DFT results

| Formula | Symmetry | Functional | Bulk over shear modulus | Longitudinal sound speed [km/s] | Transverse sound speed [km/s] | Mean sound speed [km/s] | Debye temperature [K] | Minimum lattice thermal conductivity [W/(m K)] |
|---|---|---|---|---|---|---|---|---|
| magnesium tantalum nitride Mg₂TaN₃ | C2/c, no. 15 | DFT-r2SCAN | 2.00 | 6.56 | 3.59 | 4.01 | 517 | 1.4 |
| magnesium manganese selenide Mg₄MnSe₅ | I4̄, no. 82 | r²SCAN+rVV10 | 3.14 | 4.58 | 2.17 | 2.44 | 245 | 0.57 |